Computed values

Compound & Symmetry & System & Theory & Remark & Result \\
\hline
IrSn2 & Fm-3m & - & HSE & - & average DOS within approximately ±0.4 eV of the Fermi level 0.362 states/eV per atom \\
monoclinic indium gallium aluminum nitride In3GaAl2N6 & C2, #5 & - & GGA-PBEsol & - & ΔE_f -0.54 eV atom⁻¹ \\
Fe3Pt4Ni2 & C2/m & (100) surface, 15.7 Å film & GGA-PBEsol & - & average DOS within approximately ±0.2 eV of the Fermi level 1.010 states/eV per atom; spin polarisation in the vicinity of the Fermi level -44.76 % \\
GeO2 & Pnma & (100) surface, 9.7 Å film & r2SCAN+rVV10 & doubtful: it includes the strain energy of another functional's geometry & specific surface energy 1.37 J m⁻² \\